Calculated properties

| Formula | System | Functional | Remark | Result |
|---|---|---|---|---|
| dissociation of SiI3N(C(CH3)(NCH3))(CH3)* into SiI2N(C(CH3)(NCH3))(CH3)* and I* on Co/Si-terminated CoSi2(110) | - | r2SCAN+rVV10//rev-vdW-DF2 | not checked against measurements; a lower, chelated state may have been missed | energy of reaction with all species adsorbed separately -2.33 eV |
| reaction H2* + I* → HI* + H* on Sc/Si-terminated ScSi(010) (axes c < a < b) | - | rev-vdW-DF2 | not checked against measurements | energy of reaction with all species adsorbed separately 1.86 eV |
| the reaction PtO(cod)* → PtO* + cod* on Pt(111) | cod: 1,5-cyclooctadiene | rev-vdW-DF2 | this method puts whole depositions too far uphill | energy of reaction with all species adsorbed separately 0.55 eV |
| loss of one H atom from adsorbed CH3CH2I to the Mo(110) surface, leaving CH3CHI* and H*, at a chlorine precoverage of 8.9 atoms per nm² | supercell area of 1.12 nm² | rev-vdW-DF2 | not checked against measurements; the layer rearranges into a higher form than its reference, and a lower one may exist | energy of reaction with all species adsorbed separately 1.43 eV |
| amorphous La2Hf2O7 | reaction La-O + NH3 → La-NH2 + H-O of one molecule with one La-O bond, at one 2.55 Å bond picked as typical, with the attacked La bonded to 8 O, and the leaving O to 1 Hf and 3 La at angles of 90°, 102° and 103° to the bond | r2SCAN on r2SCAN+rVV10 geometries | the same calculation in r2SCAN+rVV10 missed its lab check on reaction energies; a learned potential made the glass; other bonds change too; the search is unsure in glasses with a metal; the energy may include a settling of the glass | energy change on reaction, starting from the free gas and the gas-free glass (negative when favoured) 1.64 eV |
| hydroxylated (101) surface of α-cristobalite SiO2, 4.9 OH nm⁻², all single silanols | reaction O-Mn(iPr-amd)* + NH3 → O-Mn(NH2)* + HiPr-amd (co-reactant's ligand exchange; following O-H* + Mn(iPr-amd)2 → O-Mn(iPr-amd)* + HiPr-amd; the grafted Mn is bonded to one O and one OH of the surface; iPr-amd = N,N'-diisopropylacetamidinato), 1.63 nm² supercell | rev-vdW-DF2//r2SCAN+rVV10 | not checked against measurements; other bonds change too | energy change on going from the separated reactants to the separated products -0.11 eV |
| CH3N(CH2)CH2CH2N(CH3)CH3(ads) → CH3N(CH)CH2CH2N(CH3)CH3(ads) + H(ads) on Al-terminated Ni2Al3(10-11) | - | rev-vdW-DF2 | not checked against measurements | energy of reaction with all species adsorbed separately 0.09 eV |
| reaction MoBr* → Mo* + Br* on Mo/Si-terminated tetragonal MoSi2(110) | - | rev-vdW-DF2 | this method puts whole depositions too far uphill | energy of reaction with all species adsorbed separately 0.62 eV |
| the reaction SiH4* + Cl* → SiH3* + HCl* on Ir(111) precovered with 7.8 Cl per nm² | 1.03 nm² cell | r2SCAN+rVV10//rev-vdW-DF2 | not checked against measurements; a pose with a barely broken bond is lower; an adsorbed state may be short-lived; only a state on top of the layer, and a chemisorbed one may have been missed; it may split as it lands; a bond is so stretched that an adsorbate may be little more than its pieces; the layer rearranges into a higher form than its reference, and a lower one may exist; the search may have missed a lower arrangement of the layer | energy of reaction with all species adsorbed separately -1.62 eV |
| reaction CH3OH* → CH3* + OH* on Ru(0001) precovered with 3.1 Me-amd per nm² | 1.59 nm² cell, Me-amd: N,N'-dimethylacetamidinate | optB88-vdW//rev-vdW-DF2 | not checked against measurements | energy of reaction with all species adsorbed separately -0.56 eV |
| splitting of SiCl2SiCl3* into SiCl3* + SiCl2* on the mixed silicon/titanium-terminated Ti5Si3(0001) surface | - | r2SCAN+rVV10//rev-vdW-DF2 | not checked against measurements; run without spin, with rev-vdW-DF2's change with spin added; the program warned about an electronic state | energy of reaction with all species adsorbed separately -2.16 eV |
| reaction Ni(cyclo[C(CHCH3)CHCHCHCH])* → Ni* + cyclo[C(CHCH3)CHCHCHCH]* on Ni/Si-terminated NiSi(010) (axes b < a < c) | - | optB88-vdW//rev-vdW-DF2 | this method puts whole depositions too far uphill; a bond is so stretched that an adsorbate may be little more than its pieces | energy of reaction with all species adsorbed separately -0.36 eV |
| CH3CH2C(ads) → CH3CHC(ads) + H(ads) on Al/Cu-terminated θ-CuAl2(101) | - | rev-vdW-DF2 | not checked against measurements | energy of reaction with all species adsorbed separately 0.01 eV |
| the reaction HfF4* + SiH3* → HfF3* + SiH3F* on Si-terminated HfSi(210) (axes b < c < a) | - | r2SCAN+rVV10//rev-vdW-DF2 | this method puts whole depositions too far uphill | energy of reaction with all species adsorbed separately 0.78 eV |
| otherwise H-saturated Si(110) | reaction CH3* + H* → CH4(g) (recombinative desorption) at two top atoms that face each other across a trough (Si-CH3 and Si-H), 1.25 nm² supercell | r2SCAN+rVV10 | not checked against measurements | reaction energy with products at infinite separation 1.96 eV; ΔE_rxn (adsorbed products, before desorption) 1.86 eV; energy cost of desorbing the gaseous product from the surface 0.10 eV |
| pristine Al(111) surface | reaction WF5* → WF4* + F* (further dissociation; following WF6 → WF5* + F*; the grafted W is bonded to four Al of the surface), 1.10 nm² supercell | RPBE//r2SCAN+rVV10 | not checked against measurements; the initial surface has a lower form; the starting surface has a lower form | reaction energy -0.40 eV |
| otherwise hydrogen-covered InN(0001) surface | reaction OH* + H* → H2O(g) (recombinative desorption) at two neighbouring top atoms (In-OH and In-H), H on 3 of every 4 surface atoms, 1.30 nm² slab cell | r2SCAN+rVV10 | not checked against measurements; the surface rearranged as it relaxed | reaction energy with products at infinite separation 1.45 eV |
| otherwise unpassivated InAs(110) surface | reaction C2H5* → H* + C2H4(g) (β-hydride elimination; the group's β H atom goes to a surface As atom that is three or more bonds from its site) at two bonded surface atoms (In-C2H5 and bare As), 1.57 nm² supercell | RPBE//r2SCAN+rVV10 | not checked against measurements; the initial surface has a lower form | reaction energy with products at infinite separation 0.54 eV; ΔE_rxn (adsorbed products, before desorption) 0.64 eV |
| SiI2OCH(CH3)2(a) → SiIOCH(CH3)2(a) + I(a) step on the C49-TiSi2(021) slab terminated by Si (bulk cell with a < c < b) | - | optB88-vdW//rev-vdW-DF2 | not checked against measurements | energy of reaction with all species adsorbed separately -0.62 eV |
| dissociation of adsorbed cyclo[C(CH2)CHCHCHCH] into adsorbed cyclo[C(CH2)CCHCHCH] and adsorbed H on the Al-terminated D023 ZrAl3(110) slab | - | RPBE//rev-vdW-DF2 | not checked against measurements | energy of reaction with all species adsorbed separately 0.57 eV |
| a-Ta3N5 | reaction Ta-N + NH3 → Ta-NH2 + H-N of one molecule with one Ta-N bond, 3 typical bonds, averaged | r2SCAN on r2SCAN+rVV10 geometries | the same calculation in r2SCAN+rVV10 missed its lab check on reaction energies; a learned potential made the glass; the search is unsure in glasses with a metal; at some sites the attacked bond doesn't fully break; at some sites the search may have missed a lower form | energy change on reaction, starting from the free gas and the gas-free glass (negative when favoured) 1.77 eV |
| reaction Al(N(CH3)2)Cl2* → AlCl2* + N(CH3)2* on Al/Cu-terminated η2-CuAl(001) (axes b < c < a) | - | RPBE//rev-vdW-DF2 | this method puts whole depositions too far uphill | energy of reaction with all species adsorbed separately 0.71 eV |
| a-Hf2Si2O5N2 | reaction Si-N + HBr → Si-Br + H-N of one molecule with one Si-N bond, one site selected as typical, initial bond length 1.72 Å, attacked Si linked to 2 O and 2 N, leaving-group N to 3 Si at 109° and 128° to the bond being broken | rev-vdW-DF2 on r2SCAN+rVV10 geometries | the same calculation in r2SCAN+rVV10 missed its lab check on reaction energies; a learned potential made the glass; other bonds change too; the search is unsure in glasses with a metal; the molecule splits at another bond first; the attacked bond doesn't fully break | energy change on reaction, starting from the free gas and the gas-free glass (negative when favoured) 1.24 eV |
| otherwise H-passivated Ge(001)-2×1 surface | reaction Cl* + H* → HCl(g) (recombinative desorption) at neighbouring atoms of two dimers in one row (Ge-Cl and Si-H), 2.56 nm² supercell | RPBE//r2SCAN+rVV10 | not checked against measurements | reaction energy with products at infinite separation 2.03 eV |